Calculated properties

Crystal & Space group & Theory & Average volume per atom [Å3/atom] \\
\hline
Ba2Bi & I4/mmm & r2SCAN+rVV10 & 44.4 \\